Computed values

Within HSE, InCd₂AgSe₄ (Pmn2₁) is found to have a computed minimum direct band gap of 1.29 eV.